Simulation summary

Crystal  Theory  Remark  E_c − E_F at the interface [eV]  E_F − E_v at the interface [eV]
Al(111) (Fm-3m) contact on SnS2(0001) (P-3m1), fit 2  r2SCAN+rVV10 with HSE06 band edges  this method failed a lab check: a barrier's change between two metals on one substrate  1.01  1.27